DFT results

BSF (P6_3mc) was studied in HSE06+D3 (remark: without LO-TO splitting), where its ω_max(Γ) equals 1321 1/cm.